At the r2SCAN level, Fe1 Ga1 Sc4 (space group P-1) shows a volume of 20.7 Å³ per atom. According to r2SCAN, Al3 Cu2 Hf3 (space group Cmcm) has a volume of 16.9 Å³ per atom. At the r2SCAN+rVV10 level, Ba3MnU2S9 (space group P-3m1) shows a volume of 26.0 Å³ per atom. At the r2SCAN level, Ca1 Ga2 Ni4 (space group P4_2/mnm) shows a volume of 14.0 Å³ per atom.